Calculated properties

| Compound | Space group | Theory | Result |
|---|---|---|---|
| C10H11NTe | P-1 | r2SCAN+D3(BJ) | calculated minimum direct band gap 3.066 eV |
| C10H10F6IN2P | C2/m | HSE06+D3(BJ) | calculated band gap Eg 4.72 eV |